RPBE ΔSCF on r²SCAN+rVV10 geometries run on bare W(110), Cl atom (in Cl2Si; bonded to Si) of reacted Si2Cl6 (split into ClSi (on W), Cl2Si (on W) and 3 × Cl (on W)), coverage 0.88 per nm² (remark: not checked against measurements; other products may be lower) finished: chemical shift of the chlorine 2p3/2 binding energy relative to chlorine bonded to silicon in Si2Cl6 vapour, corrected by adding the work function of the adsorbate-free surface = -2.76 eV
GGA-PBEsol run on tetragonal HfO2 in P42/nmc with non-compensating O vacancies at 3.12% of the O sites, clamped to the polar phase's (111) plane at -2% biaxial strain, in its own lowest orientation, Hf32O62 cell (remark: the same calculation in r2SCAN+rVV10 missed its lab check; the tetragonal cell is distorted, and is tetragonal only on average) finished: mean static relative permittivity at constant strain = 23.1, static permittivity normal to the film at fixed strain, with its fourfold axis at about 55° to the film's normal = 18.9, lowest eigenvalue of the clamped static dielectric tensor = 16.7, middle principal static relative permittivity at fixed strain = 21.7, largest principal static εr at constant strain = 31.0
optB88-vdW//rev-vdW-DF2 run on SiCl3CH3 adsorbed on Si-terminated Mo5Si3(110) (remark: the same calculation in rev-vdW-DF2 missed its lab check) finished: surface binding energy of the adsorbate, Eb (negative if bound) = -0.53 eV, formation energy with CH4(g), SiH4(g), HCl(g) and H2(g) as reference species = -2.99 eV
rev-vdW-DF2 run on CHC adlayer on the Si-terminated Mo3Si (110) facet, 1.35 nm² cell (remark: the surface itself rearranges; at best metastable in rev-vdW-DF2; a forced packing, past saturation) finished: work function at a coverage of 12.6 per nm² = 3.51 eV, q_Bader per adsorbate (average, 12.6 nm⁻²) = -1.50 e, work function at a coverage of 13.3 per nm² = 3.23 eV, q_Bader per adsorbate (average, 13.3 nm⁻²) = -0.97 e
transition-state theory on PBE0-D3(BJ) with Lindemann falloff run on gas-phase reaction Si(CH3)3(OCH(CH2N(CH3)2)(CH3)) → CH3N(CH3)CH2CHCH2 + Si(CH3)3(OH) (remark: the same calculation in ωB97M-V missed its lab check on main-group rates) finished: base-10 logarithm of the reaction rate constant in s⁻¹ at 300 °C in N2 at 100 Pa = -9.7
ωB97X-D3(BJ) run on gaseous In(N(CH3)2)(CH3)2 finished: dipole moment = 0.82 D
transition-state theory on r²SCAN+rVV10 run on a-Si3N4 slab terminated by NH2 (4.3 nm⁻²) and NH (4.3 nm⁻²), reaction [CH2O3S]H* + RuO4 → [CH2O3S]ORuO2(OH)* at a full inhibitor layer of methanesulfonic acid (bound by MeSO3H + NH2* → CH3SO3* + NH3; 3.4 per nm²), 1.16 nm² cell, gas at 10 Pa (remark: not checked against measurements; an unconfirmed saddle; its edge-sharing tetrahedra may be unusually reactive; one patch of a glass that a learned potential made; the slab has a lower form; with estimated vibrations) finished: log10 of the net turnover frequency in s⁻¹ at 150 °C, neglecting competing reactions = -14.3, log10 of the net turnover frequency in s⁻¹ at 250 °C, neglecting competing reactions = -11.6, log10 of the net turnover frequency in s⁻¹ at 350 °C, neglecting competing reactions = -9.7
r²SCAN + spin-orbit coupling + Boltzmann transport with a constant relaxation time run on monoclinic Zr7As4 (C2/m, No. 12), r2SCAN structure, axes b < c < a (remark: the same calculation in r2SCAN missed its lab check on Hall coefficients for a constant mean free path; a component's sign depends on the scattering that is assumed; so anisotropic that a polycrystal's value can lie far from the mean) finished: direction-averaged initial slope dρ_H/dB of the ordinary Hall resistivity at 295 K (negative if electron-like) = 4.80 ×10⁻¹⁰ m³/C